Within r2SCAN, AuZn2 in Cmcm is found to have a mean Bader charge (Au) of -0.78 e and a mean Bader charge (Zn) of 0.39 e.